Simulation summary

Ir (iridium) (Fm-3m), arsenic on the iridium sublattice at the γ<sub>us</sub> configuration for (111) slip by 1/6[11-2] by r2SCAN meta-GGA → Bader charge of As (on the site nearest the fault plane) 0.33 e, distance from As to its nearest atom (on the site nearest the fault plane) 2.644 Å, Bader charge of As (far from the fault) 0.35 e, distance from As to its nearest atom (far from the fault) 2.726 Å, relaxation volume (far from the fault) 1.3 Å³
clean RuAl(110), surface Ru atom (bonded to H, 6 Al and 4 Ru; level with the adsorbate-free surface's top heavy atom) beside reacted SiH2 (split into SiH (on Ru) and H (on Ru)), coverage 1.00 × 10¹⁴ cm⁻² by r²SCAN+rVV10 (remark: other products may be lower) → bond length Ru-H 1.87 Å, shortest bond length Ru-Al 2.56 Å, longest bond length Ru-Al 2.62 Å, shortest bond length Ru-Ru 2.89 Å, longest bond length Ru-Ru 3.03 Å
bare p(2×2)-reconstructed Si(100) surface (buckled dimers), etch step CH2F2(g) → CH2F (on 1 Si) + F (on 1 Si) (CH2F2 breaking its C-F bond), cell area 1.18 nm² by HSE06-D3(BJ)//r²SCAN+rVV10 (remark: not checked against measurements) → adsorption energy before reaction (negative if bound) -0.22 eV, reaction energy (from the separated reactants to the product, at the best site found) -3.08 eV
gaseous bis(acetylacetonato)platinum (Pt(acac)2), C atom (bonded to O and 2 C; one of 4 alike), molecule in vacuo by r²SCAN on r²SCAN+rVV10 geometries → Bader charge of C (ground state) 0.69 e, Bader charge of C (with the core hole, counting its charge) -0.38 e
gaseous GeCl3(NHtBu), name: (tert-butylamino)trichlorogermane by binary-encounter-Bethe (BEB) theory on Hartree-Fock orbitals with an ωB97M-V threshold (remark: not checked against measurements) → total electron-impact ionization cross section at 70 eV 23.7 Å², total electron-impact ionization cross section at 100 eV 23.1 Å², total electron-impact ionization cross section at 200 eV 18.2 Å², total electron-impact ionization cross section at 500 eV 10.6 Å², total electron-impact ionization cross section at 1000 eV 6.38 Å²
TaSi<sub>2</sub> (tantalum disilicide) (P6<sub>2</sub>22), vacancy-mediated Si self-diffusion, self-diffusion, rich conditions limited only by precipitation of the pure elements or spontaneous vacancies, not by secondary compounds by optB86b-vdW on r²SCAN geometries (remark: the same calculation in r2SCAN missed its lab check; diffusion in real samples may be far faster) → activation energy of diffusion with equilibrium vacancies (Ta-rich) 1.97 eV, activation energy of diffusion with equilibrium vacancies (Si-rich) 2.65 eV
tetragonal (P42/nmc) HfO2 with Al on 12.5% of the cation sites and compensating vacancies on 3.12% of the O sites, with the dopants filling adjacent cation planes in turn, normal to the polar phase's c axis, stress-free, Hf28Al4O62 cell by DFT (PBEsol) (remark: not checked against measurements; the tetragonal cell is distorted, and is tetragonal only on average) → calculated band gap (counting any defect levels) 4.30 eV
the aqueous cleavage of the Zr-O bond of ZrF3-OZr(OH)3 (a cluster model of ZrO2) by H3PO4, 3 further explicit waters, etchant at 1 mol/L, a path on which the metal first binds the new group by LC-ωPBE-D3(BJ)/SMD//B3LYP-D4 (remark: this method missed its lab check; the change with temperature is unreliable; the metal has fewer neighbors than in many solids, so may react far more easily than its film; the metal may hold too few waters; ωB97M-V's barriers on metals are below measured ones; forms with a further bridge, which can be much lower, were left out) → log10 of the Eyring rate per bond in s⁻¹ (80 °C, 1 mol/L of etchant) 3.8, log10 of the Eyring rate per bond in s⁻¹ (160 °C, 1 mol/L of etchant) 5.6
3C-silicon carbide, Cl replacing C, ground-state configuration in each charge state by HSE06 hybrid DFT (remark: not checked against measurements) → change in formation energy at a hydrostatic volume change of -1.5% (charge +3, Fermi level at the valence band top) 229 meV, change in formation energy at a hydrostatic volume change of +1.5% (charge +3, Fermi level at the valence band top) -226 meV, change in formation energy at -2% biaxial strain in the (001) plane (charge +3, Fermi level at the valence band top) 648 meV, change in formation energy at +2% biaxial strain in the (001) plane (charge +3, Fermi level at the valence band top) 36 meV, change in formation energy at -1% strain under uniaxial stress along [110] (charge +3, Fermi level at the valence band top) 312 meV, change in formation energy at +1% strain under uniaxial stress along [110] (charge +3, Fermi level at the valence band top) 12 meV
CoSi<sub>2</sub> (cobalt disilicide) (Fm-3m), Zr interstitial defect by RPBE + defect scattering theory (remark: not checked against measurements) → residual resistivity in the dilute limit 6.59 μΩ cm per at.%
Ir/Ta(110) (single adatom, 1.5% biaxial tensile strain) by RPBE (remark: not checked against measurements) → hopping diffusion barrier in the easiest direction 0.768 eV
PtSi (platinum silicide) (Pnma), O interstitial defect by r2SCAN meta-GGA (remark: not checked against measurements; the crystal distorts easily, so it may depend on the cell; may depend on the cell's size) → formation energy relative to that of O's most stable site (extreme Pt-rich limit, where a native defect costs no energy) 1.75 eV, formation energy relative to that of O's most stable site (extreme Si-rich limit, where a native defect costs no energy) 2.31 eV, formation energy relative to that of O's most stable site (chemical potentials midway between their two extremes) 2.03 eV
reaction AlCpI* → AlI* + (Cp)* on Al/Rh-terminated RhAl(110) by rev-vdW-DF2 → Al-C distance in the transition state (breaking bond) 2.61 Å, magnitude of the transition state's imaginary frequency (rigid slab) 138 cm-1, net Bader charge on the adsorbate in the transition state 0.45 e, zero-point correction to the forward barrier -0.02 eV
zincblende Si<sub>0.5</sub>Ge<sub>0.5</sub> (F-43m), Mn interstitial defect, ordered alloy, lowest-energy configuration for each charge state by HSE06 hybrid DFT (remark: the spin is unsure; not checked against measurements) → lowest principal value of the elastic dipole (positive if it expands the crystal) (charge 0) 2.3 eV, middle principal value of the elastic dipole (positive if it expands the crystal) (charge 0) 2.3 eV, highest principal value of the elastic dipole (positive if it expands the crystal) (charge 0) 4.7 eV
polar Pca2₁ phase of Hf<sub>0.5</sub>Zr<sub>0.5</sub>O<sub>2</sub> with 9.38 cat.% Ca and compensating vacancies on 4.69% of O sites, fully relaxed Zr<sub>15</sub>Hf<sub>14</sub>Ca<sub>3</sub>O<sub>61</sub> supercell, one special quasi-random structure by HSE06 hybrid DFT (remark: the polar phase is strongly distorted; a more distorted form of the stress-free polar phase is lower; the cell is held, and may deform if free; linear only in small fields) → mean static permittivity (at fixed strain) 33.3, static permittivity along the long axis a (at fixed strain) 20.9, static permittivity along b (at fixed strain) 25.4, static permittivity along the polar axis c (at fixed strain) 53.6
pristine Pt(111), reaction Hf(NMe2)4 → Hf(NMe2)3* + NMe2* (Hf(NMe2)4 = tetrakis(dimethylamido)hafnium) at a full inhibitor layer of 3-hexyne (bound by hexyne → C6H9* + ½ H2; 3.0 per nm²), surface cell area 1.67 nm² by r²SCAN+rVV10 (remark: not checked against measurements; from a constrained structure, not a true saddle) → transition-state energy (relative to the separated reactants) 3.72 eV, activation barrier (from the adsorbed state) 4.51 eV, shift of the transition-state energy by the inhibitor (inhibited less uninhibited surface, each at its best site) 7.11 eV
gas-phase dissociative electron attachment e⁻ + Al(NMe2) → Al⁻ + NMe2 by PBE0-D3(BJ)//ωB97X-D3(BJ) (remark: not checked against measurements) → thermochemical threshold energy at 0 K 3.09 eV
amorphous multicomponent oxide with In, Ga and Zn cations in a mole ratio of 2:1:2, Zn atom (bonded to 4 O; 3.86 Å from the defect) at an O vacancy holding one H (charge +1; as H on metal; the missing O was bonded to 3 In and 1 Ga; nearest metals Ga at 1.8 Å, In at 2.4 Å, In at 2.5 Å, In at 2.5 Å and Ga at 3.6 Å) by LAK on r²SCAN geometries (remark: such values missed their lab check; a learned potential made the glass) → quadrupole coupling C_Q of ⁶⁷Zn 18.8 MHz
CoMo<sub>2</sub>B<sub>2</sub> (Immm) by RPBE (remark: not checked against measurements) → ballistic conductance per area (across the (111) plane) 0.694 ×10¹⁵ S/m², ballistic conductance per area (mean over all planes) 0.677 ×10¹⁵ S/m²
the gas-phase reaction BBr3(CO) → BBr3 + CO by PBE0-D3(BJ) → B-C distance to the leaving ligand in the reactant 1.580 Å, total Wiberg-Mayer bond order to the leaving ligand 0.90, relaxed force constant of the bond that breaks 236 N/m, Bader charge on the leaving ligand in the reactant -0.16 e, electronic dissociation energy to unrelaxed fragments 101 kJ/mol
wurtzite aluminum nitride (P6<sub>3</sub>mc), C replacing Al, charge 0, spin 1/2, about Cs symmetry, nucleus: Al with 4 N at 1.87 to 2.03 Å, 3.15 Å from the atom with the most spin by DD-PBE0 on HSE06 geometries (remark: the isotropic part lacks core polarization) → isotropic ²⁷Al hyperfine coupling a 84.8 MHz, axial ²⁷Al hyperfine coupling b (A∥ = a + 2b) 4.73 MHz
homogeneous gas reaction In(CH<sub>3</sub>)<sub>3</sub> + SiCl<sub>2</sub> → In(SiCl<sub>2</sub>CH<sub>3</sub>)(CH<sub>3</sub>)<sub>2</sub> (bond insertion) by ωB97X-D3(BJ) → In-C distance (broken bond, in the product) 3.87 Å, In-C Mayer bond order (broken bond, in the product) 0.00, In-Si distance (new bond in the product) 2.55 Å, In-Si Mayer bond order (new bond in the product) 0.85, Si-C distance (new bond in the product) 1.86 Å, Si-C Mayer bond order (new bond in the product) 1.15
pristine W(110), reaction EtI → C2H5* + I* (EtI = iodoethane), surface cell area 1.13 nm² by r²SCAN+rVV10 (remark: not checked against measurements) → reaction energy (from the separated reactants to the adsorbed products) -3.79 eV
amorphous HfO<sub>2</sub> surface with an OH density of 6.7 nm⁻², reaction O-H* + Ru(C6H6)(chd) → O-Ru(C6H6)(chd·H)* (Ru(C6H6)(chd) = (benzene)(1,3-cyclohexadiene)ruthenium), cell footprint 1.19 nm², gas pressure set to 10 Pa by transition-state theory on rev-vdW-DF2//r²SCAN+rVV10 (remark: this method missed its lab check on sticking probabilities; a lower path may exist; one patch of a glass that a learned potential made; the product can fall back, so it assumes a further step that takes 1 s) → log10 of the net rate per site in s⁻¹, ignoring competing reactions (150 °C) -10.7, log10 of the net rate per site in s⁻¹, ignoring competing reactions (250 °C) -11.6, log10 of the net rate per site in s⁻¹, ignoring competing reactions (350 °C) -12.1, log10 of the net rate per site in s⁻¹, ignoring competing reactions (450 °C) -12.5